We ran AM05 on arsenic incorporated on the selenium sublattice (As_Se) (site 2 of 3) in Cu1 La3 Se7 Si1 [P6_3] (substituted fraction x = 1/14) and found that its theoretical maximum bandgap in the neighbourhood of the Fermi energy is 1.159 eV and its theoretical occupied-unoccupied gap is 0.000 eV. We ran hybrid DFT (HSE06) on thallium incorporated on the cesium sublattice (Tl_Cs) in Co1 Cs2 F1 S2 [P-3m1] (substituted fraction x = 1/8) and found that its theoretical maximum bandgap in the neighbourhood of the Fermi energy is 1.908 eV and its theoretical occupied-unoccupied gap is 1.908 eV.